Compound	Space group	Case	measured	Method	Remark	Result
Ga4Ca	C2/m	(010) facet, 12.1 Å thick film	-	vdW-DF-C09	doubtful: it includes the strain energy of another functional's geometry	surface energy 1.1 J/m²
Fe2CoAl	F-43m	(110) surface, 9.9 Å film	-	optB86b-vdW	-	electron work function 4.9 eV
MgCa3O12	C2	-	-	DFT (r2SCAN)	-	electron effective mass m* 1.94 m_e
Ni3PtCa2	R-3m	substitutional Ba on the Ca site (Ba_Ca), 1 of 8 replaced	-	r2SCAN+SOC	-	density of states within about 0.4 eV of the Fermi energy 0.733 states/eV per atom
In2Pd3As	Cmc21	(100) facet, 11.6 Å thick film	-	HISS	-	calculated bandgap energy 0.0 eV
LiVF6	C2/m	-	-	hybrid DFT (HSE06)	-	calculated minimum vertical band gap 5.036 eV
Sn2Ge3SeTe4	R3m	(11-20) facet, 8.5 Å thick film	-	DFT (PBEsol)	-	IP 4.6 eV
NbTiO4	I41md	(110) facet, 7.1 Å thick film	-	DFT-LDA	-	electron work function 4.7 eV
Mo5WN6	R32	substitutional Sb on the Mo site (Sb_Mo) (site 1 of 3), 1 of 20 replaced	-	DFT (r2SCAN)	-	density of states within about 0.4 eV of the Fermi energy 0.504 states/eV per atom
AlZn5Ag2	I4/mmm	neutral Ag antisite on the Al site (Ag_Al), vs. pure elements, 32 atoms/cell	-	PET-OMAD-S (machine-learned potential)	-	energy of formation -0.3 eV
PtV15	Pm-3m	neutral Pt antisite on the vanadium site (Pt_V) (site 1 of 4), V-rich case, periodic cell with 32 atoms	-	DFT (PBEsol)	-	energy of formation 0.8 eV
CoIrFe4Si2	P-4m2	neutral vacancy on the Ir sublattice (V_Ir), supercell size: 32 atoms	-	DFT (PBEsol)	-	density of states within about 0.4 eV of the Fermi energy 0.601 states/eV per atom; near-EF spin polarization 2.86 %; total spin moment ms of the cell 36.38 μ_B; highest spin magnetic moment among all atomic sites 2.684 μ_B
Ni8Ge3Si	Imm2	neutral vacancy on the Ni sublattice (V_Ni) (site 2 of 5), vs. pure elements, 36 atoms/cell	-	MACE-MPA-0 (machine-learned potential)	-	energy of formation 0.4 eV
spinel V2FeO4	-	substitutional Ti on the vanadium site (Ti_V), 1 of 8 replaced	-	DFT (PBEsol)	-	density of states within about 0.4 eV of the Fermi energy 0.764 states/eV per atom; near-EF spin polarization -78.16 %; total spin moment ms of the cell 1.445 μ_B; highest spin magnetic moment among all atomic sites 3.125 μ_B
ZrScN2	P4/mmm	-	-	optB86b-vdW	-	density of states within about 0.4 eV of the Fermi energy 0.229 states/eV per atom
CoCr3	Cmcm	-	-	BEEF-vdW	doubtful	density of states within about 0.2 eV of the Fermi energy 0.749 states/eV per atom; near-EF spin polarization 56.13 %; highest spin magnetic moment among all atomic sites 1.283 μ_B
MoTi2	I4/mmm	substitutional Zr on the Ti site (Zr_Ti), 1 of 18 replaced	-	DFT (PBEsol)	-	ΔE_sub 0.2 eV
Al3LuC3	P63/mmc	substitutional Zn on the Al site (Zn_Al) (4-fold site), 4.17% Zn-doped	-	DFT (r2SCAN)	-	lattice constant a 3.393 Å; unit-cell edge length c 17.02 Å; per-atom volume change ΔV/V0 0.195 %
CuAg5	P-3m1	substitutional Pt on the Cu site (Pt_Cu), 1 of 4 replaced	-	DFT (PBEsol)	-	ΔE_sub -0.4 eV
Zr2CuP	Amm2	neutral P vacancy, 28-atom cell	-	r2SCAN+D3(BJ)-ATM	-	density of states within about 0.4 eV of the Fermi energy 0.697 states/eV per atom
gallium oxide	P63/mmc	-	Ga2O3 (phase not stated): band gap 4.6 eV (probably optical gap)	hybrid DFT (HSE06)	-	calculated widest band gap in the vicinity of the Fermi level 3.888 eV; calculated electronic gap between occupied and empty levels 3.888 eV
Sc3La3As2S	Cm	-	-	DFT (PBEsol)	doubtful: the cells may differ in a second way, such as a distortion that only some of them made, so their differences needn't come from the stated change	G_VRH 31.83 GPa; VRH-averaged elastic modulus E 81.44 GPa
CaY8	I4/mmm	(110) surface, 7.5 Å film	-	DFT-LDA	-	calculated bandgap energy 0.0 eV
BaHOCl	Pnma	(010) surface, 7.1 Å film	-	HSE12	-	calculated minimum vertical band gap 5.880 eV
Mn2Ge	P63/mmc	substitutional Ni on the Ge site (Ni_Ge), 1 of 12 replaced	-	DFT (PBEsol)	-	density of states within about 0.4 eV of the Fermi energy 1.026 states/eV per atom; near-EF spin polarization -4.47 %; total spin moment ms of the cell 46.48 μ_B; highest spin magnetic moment among all atomic sites 2.128 μ_B
Ta2Ti3Ge3	P63/mcm	neutral vacancy on the Ge sublattice (V_Ge), vs. pure elements, 32 atoms/cell	-	DFT (PBEsol)	-	energy of formation 3.8 eV
MoLi4O5	P-1	substitutional Br on the O site (Br_O) (site 2 of 5), 1 of 20 replaced	-	DD-PBE0	doubtful: differences from other cells or methods may come from unequal k-meshes, smearings or other settings	highest spin magnetic moment among all atomic sites 0.564 μ_B
ZrHf2SiC4	P3m1	-	-	PET-OMat-S (machine-learned potential)	-	stiffness matrix element C44 49.30 GPa; isotropic Poisson ratio (VRH) 0.362; polycrystalline longitudinal sound velocity 5.375 km s⁻¹; aggregate shear-wave velocity VS 2.501 km s⁻¹; Debye temperature from elastic wave velocities 341.8 K
Sn2MoHfSe8	C2/m	-	-	DFT-LDA	not the ground state	density of states within about 0.4 eV of the Fermi energy 0.521 states/eV per atom; near-EF spin polarization 2.23 %; highest spin magnetic moment among all atomic sites 0.158 μ_B
silver metaborate	I-42d	(110) facet, 4.9 Å thick film	-	hybrid DFT (HSE06)	-	calculated minimum vertical band gap 3.348 eV
Mn2Co3Al	Cmmm	(010) surface, 5.9 Å film	-	optB88-vdW	-	magnetization M 1.3 μB per atom
Nb5Se4	I4/m	substitutional Ni on the Nb site (Ni_Nb) (7-fold site), 1 of 15 replaced	-	hybrid DFT (HSE06)	-	density of states within about 0.4 eV of the Fermi energy 0.355 states/eV per atom